DFT results

| formula | symmetry | case | functional | result |
|---|---|---|---|---|
| wurtzite GaN | P63mc | Mn on Ga's site next to Sc on Ga's site, charge 0, spin 2, about Cs symmetry, nucleus: Ga with 4 N at 1.93 to 1.96 Å, 3.22 Å from the atom with the most spin, mean of 2 alike | PBEsol on HSE06 geometries | nuclear quadrupole coupling constant (NQCC) of gallium-69 -6.90 MHz; Voronoi spin population of the atom 0.016 electrons |
| beta-Ga2O3 | C2/m | In on Ga's site next to a vacancy of Ga, charge -1, spin 1, on the Ga site with 4 O at a mean 1.84 Å and the Ga site with 6 O at a mean 2.00 Å, about Cs symmetry, nucleus: Ga with 6 O at 1.92 to 2.10 Å, 8.52 Å from the atom with the most spin, mean of 2 alike | hybrid DFT (HSE06) | nuclear quadrupole coupling constant (NQCC) of gallium-69 12.4 MHz; EFG asymmetry parameter η 0.17; Voronoi spin population of the atom -0.006 electrons; s contribution to the site's PAW-sphere spin magnetisation -0.005 electrons; PAW-sphere p spin population of the atom -0.007 electrons; d contribution to the site's PAW-sphere spin magnetisation 0.002 electrons |